Computed values

Compound & Space group & Functional & Mean separation ⟨d⟩ between bismuth and its 12 closest neighbors [angstrom] \\
\hline
Ni6BiSb & Cmmm & r²SCAN & 2.660 \\